DFT results

crystal	space group	system	functional	result
Mn₃Ni₂Cu	P3̄m1	-	G0W0@PBEsol	inelastic lifetime τ of 2 eV electrons from PBEsol-based G0W0 2.8 fs; electron λ_inel (2 eV, G₀W₀ on PBEsol) 1.0 nm; electron λ_inel (5 eV, G₀W₀ on PBEsol) 0.9 nm; hole lifetime at 2 eV (G0W0 on PBEsol) 3.8 fs; hole IMFP at 2 eV from PBEsol-based G0W0 0.4 nm; majority/minority spin ratio of the hot-electron mean free path at 2 eV from one-shot GW on top of PBEsol 19.8
Sc₃HfN₄	Pm3̄m	start: PBEsol	G0W0@PBEsol	inelastic lifetime τ of 2 eV electrons from PBEsol-based G0W0 7.5 fs; electron λ_inel (2 eV, G₀W₀ on PBEsol) 6.0 nm; electron λ_inel (5 eV, G₀W₀ on PBEsol) 1.3 nm
Fe₃Ni	P4/mmm	-	G0W0@PBEsol	inelastic lifetime τ of 2 eV electrons from PBEsol-based G0W0 2.7 fs; electron λ_inel (2 eV, G₀W₀ on PBEsol) 0.9 nm; hole lifetime at 2 eV (G0W0 on PBEsol) 2.5 fs; majority/minority spin ratio of the hot-electron mean free path at 2 eV from one-shot GW on top of PBEsol 21.5
GaGe2	I41/amd	start: PBEsol	G0W0@PBEsol	inelastic lifetime τ of 2 eV electrons from PBEsol-based G0W0 15.5 fs; electron λ_inel (2 eV, G₀W₀ on PBEsol) 10.7 nm; hole lifetime at 2 eV (G0W0 on PBEsol) 3.1 fs; hole IMFP at 2 eV from PBEsol-based G0W0 1.8 nm; electron λ_inel (5 eV, G₀W₀ on PBEsol) 2.0 nm
Mg2Cu3Si	P63/mmc	start: PBEsol	G0W0@PBEsol	inelastic lifetime τ of 2 eV electrons from PBEsol-based G0W0 14.3 fs; electron λ_inel (2 eV, G₀W₀ on PBEsol) 9.0 nm; hole lifetime at 2 eV (G0W0 on PBEsol) 12.9 fs; hole IMFP at 2 eV from PBEsol-based G0W0 4.8 nm; electron λ_inel (5 eV, G₀W₀ on PBEsol) 2.1 nm
IrAl₄	C2/m	start: PBEsol	G0W0@PBEsol	inelastic lifetime τ of 2 eV electrons from PBEsol-based G0W0 15.4 fs; electron λ_inel (2 eV, G₀W₀ on PBEsol) 9.1 nm; hole lifetime at 2 eV (G0W0 on PBEsol) 8.6 fs; hole IMFP at 2 eV from PBEsol-based G0W0 4.4 nm; electron λ_inel (5 eV, G₀W₀ on PBEsol) 2.5 nm
Pd₂Si (palladium silicide)	P6̄2m	start: PBEsol	G0W0@PBEsol	inelastic lifetime τ of 2 eV electrons from PBEsol-based G0W0 17.5 fs; electron λ_inel (2 eV, G₀W₀ on PBEsol) 9.6 nm; hole lifetime at 2 eV (G0W0 on PBEsol) 15.7 fs; hole IMFP at 2 eV from PBEsol-based G0W0 1.7 nm; electron λ_inel (5 eV, G₀W₀ on PBEsol) 2.1 nm
Mn₂Fe₃Ni₃	P4/mmm	-	G0W0@PBEsol	inelastic lifetime τ of 2 eV electrons from PBEsol-based G0W0 3.1 fs; electron λ_inel (2 eV, G₀W₀ on PBEsol) 0.9 nm; electron λ_inel (5 eV, G₀W₀ on PBEsol) 1.0 nm; hole lifetime at 2 eV (G0W0 on PBEsol) 3.0 fs; hole IMFP at 2 eV from PBEsol-based G0W0 0.4 nm; majority/minority spin ratio of the hot-electron mean free path at 2 eV from one-shot GW on top of PBEsol 29.7